[transition-state theory on r2SCAN+rVV10] a-SiO2 with an OH site density of 4.1 sites/nm², reaction CHO2* + H2O → HCOOH + OH* at a full inhibitor layer of HCOOH (bound by HCOOH + OH* → CHO2* + H2O; 4.1 per nm²), surface cell area 1.45 nm², p = 10 Pa (remark: this method missed its lab check on layers' densities and losses; one patch of a glass that a learned potential made; the loss may only thin the layer; the reference surface relaxed to a lower form; the slab has a lower form): log10 of net reaction events per site per second at 150 °C, disregarding competing reactions = 2.9, log10 of net reaction events per site per second at 250 °C, disregarding competing reactions = 2.4, log10 of net reaction events per site per second at 350 °C, disregarding competing reactions = 2.0, log10 of net reaction events per site per second at 450 °C, disregarding competing reactions = 1.7